Calculated properties

| compound | system | functional | remark | reactive adsorption energy relative to the gas-phase molecule (negative = exothermic) [eV] |
|---|---|---|---|---|
| AlMe3 adsorbed on bare Si(111), with adatoms and rest atoms (2×2) | coverage 0.65 per nm², reacted: split into AlC2H6 (on Si) and CH3 (on Si), 1 Al-C bond opened | HSE06-D3//r2SCAN+rVV10 | the same calculation in r2SCAN+rVV10 missed its lab check; counts from the monomer, though the vapour can be largely dimers; other products may be lower | -2.65 |